Formula & Symmetry & Case & Functional & Remark & Result \\
\hline
ZnF$_2$(110) + 1 ZnF$_2$ unit & - & reaction Zn* + 2 F* → ZnF2(g) at the added Zn atom (originally bonded to 5 F), surface area of 1.65 nm² per cell & r2SCAN+rVV10 & not checked against measurements & desorption energy of the etch product 2.56 eV \\
host-network oxygen near the interface of a-InGaZn$_4$O$_7$ covered by a-HfO$_2$ & - & 5.4 Å into the amorphous HfO2 from interface 1, total charge +1, reaction: O-H → H on another O, sought towards the channel's middle & DFT (r2SCAN) & one path at one site in one model; the start is hardly a minimum; only H's modes are counted, with one too many at the saddle; not checked against measurements & zero-point correction to the forward barrier (with hydrogen) -0.081 eV; zero-point correction to the forward barrier (with deuterium) -0.058 eV; zero-point correction to the reverse barrier (with hydrogen) -0.110 eV; zero-point correction to the reverse barrier (with deuterium) -0.078 eV; zero-point correction to the reaction energy (with hydrogen) 0.028 eV; zero-point correction to the reaction energy (with deuterium) 0.020 eV \\
t-HfO$_2$ (110) slab in vacuum (P42/nmc, 4 cation layers) & - & orientation given for a 3.6 × 3.6 × 5.2 Å bulk cell, top and bottom each with 2 × (O exchanged for 2 F) per 26 Å² & r2SCAN+rVV10 & not checked against measurements; the film left that phase as it relaxed, and what it became depends on the search & excess energy per surface area (mean of both faces, relative to the crystal and free HF and H2O at 0 K) -1.611 J/m²; energy relative to the bulk monoclinic (P21/c) phase and free HF and H2O at 0 K -525.7 meV per cation; magnitude of the difference between its faces' vacuum levels 0.00 eV \\
amorphous InGaZnO4 with 6.9 OH per nm² & - & C atom (in C3H8AlO2; bonded to 3 H and C; one of 2 alike) of the adsorbed product of the step O-AlMe(OiPr)* + H2O → O-Al(OH)(OiPr)* + CH4 (earlier: AlMe2(OiPr) monomer binds at O-H and loses Me as CH4), coverage 0.86 per nm² & PBEsol ΔSCF on r2SCAN+rVV10 geometries & its lab check passed, but had no case like this; one small patch, and a learned potential made the glass; the surface is metastable, as it has a lower form; the product may have lower forms & core-level C 1s binding energy (from the vacuum level of the adsorbate-free surface, calibrated to one measured line) 289.68 eV \\
MeSH adsorbed on Si(100)-(2×1), with one H on each dimer atom & - & molecular adsorption, coverage 0.85 nm⁻² & r2SCAN+rVV10 & - & net Bader charge on the adsorbate 0.00 e; vacuum level shift on adsorption -0.25 eV \\
CH$_4$ adsorbate on the NiAl(110) slab with mixed Al–Ni termination and a pre-existing adlayer of 5.3 CH$_3$ units per nm² & - & in-plane cell area 0.94 nm² & rev-vdW-DF2 & this method missed its lab check on clean surfaces & adsorption energy (negative if bound) -0.17 eV; change in adsorption energy from the clean surface (positive if weaker) -0.05 eV \\
reaction IrCp(CO)2(g) + 10 HCOOH(g) → Ir(s) + 17 CO(g) + 15/2 H2(g) + 5 H2O(g) & - & - & ωB97M-V with measured sublimation enthalpies & this method missed its lab check & reaction enthalpy at 298 K 9.65 eV \\
adatom of H on the Se face on free-standing monolayer MoSSe (Janus 2H) & - & - & hybrid DFT (HSE06) & the same atoms are lower as another defect; such sites, shapes and spins missed their lab check & net spin moment (charge +1) 0.0 μB; distance from the H atom to its nearest neighbour, Se (charge +1) 1.72 Å; height of the H atom above the sheet's outer atomic plane (charge +1) 0.13 Å; Bader charge of the H atom (charge +1) -0.04 e; net spin moment (charge 0) 1 μB; distance from the H atom to its nearest neighbour, Se (charge 0) 1.53 Å \\
gas-phase dissociative electron attachment e⁻ + Se(iPr)Cl → SeCl⁻ + iPr & - & - & B2GP-PLYP-D3(BJ)//ωB97X-D3(BJ) & not checked against measurements & thermochemical threshold energy at 0 K 0.15 eV \\
amorphous mixed oxide of indium, gallium and zinc in the atomic proportions 10:1:1 & - & O atom (bonded to 3 In at 2.05 to 2.09 Å), defect-free quenched configuration #2 & LAK on r2SCAN geometries & such values missed their lab check; a learned potential made the glass & quadrupole coupling C_Q of ¹⁷O 4.60 MHz \\
α-aluminium oxide & R-3c & C–F complex (C$_{Al}$–F$_{O}$), defect charge of 0 & DFT (r2SCAN) & such values missed their lab check, which had only other elements & initial-state Al 2p binding-energy shift from the perfect crystal (one atom 2.3 Å from the defect's centre) 0.69 eV; initial-state Al 2p binding-energy shift from the perfect crystal (one atom 2.7 Å from the defect's centre) -0.30 eV; initial-state Al 2p binding-energy shift from the perfect crystal (one atom 3.3 Å from the defect's centre) 0.27 eV; initial-state Al 2p binding-energy shift from the perfect crystal (one atom 3.6 Å from the defect's centre, the lower in value of 2 sorts there) -0.42 eV; initial-state Al 2p binding-energy shift from the perfect crystal (one atom 3.6 Å from the defect's centre, the higher in value of 2 sorts there) 0.03 eV \\
reaction Mo(N(CH3)2)4* → Mo(N(CH3)2)3* + N(CH3)2* on Si-terminated tetragonal MoSi2(112) precovered with 3.6 N(CH3)2 per nm² & - & in-plane cell area 1.65 nm² & r2SCAN+rVV10//rev-vdW-DF2 & the same calculation in rev-vdW-DF2 missed its lab check on clean surfaces' barriers; DFT didn't follow the whole path & activation barrier from the adsorbed reactant 1.75 eV; energy of the transition state relative to the gas-phase reactant 0.94 eV \\